First-principles data

RhAsSe in Pbca
functional: HSE06
calculated E_gap: 1.31 eV

Ca₂PdH₄ in Pnma
functional: r²SCAN
cell volume per atom: 12.3 Å³/atom

Ba₂LaLuGa₂O₈ in P2₁
functional: HSE06
calculated E_gap: 5.23 eV

CaGaSiAs₃ in Cc
functional: r2SCAN+rVV10
shear modulus μ: 22 GPa
E-modulus: 58 GPa